Simulation summary

Q: What does r²SCAN give for wurtzite CdS (P63mc) with Br on 6.25% of the S sites (1.2×10²¹ cm⁻³) (periodic array of neutral dopants, at the undoped r2SCAN+rVV10 lattice) (remark: not checked against measurements)?
A: The Δ$_{SOC}$(E$_{F}$ − E$_{C}$) for the undoped host with rigid bands at the same electron concentration n is -0.002 eV.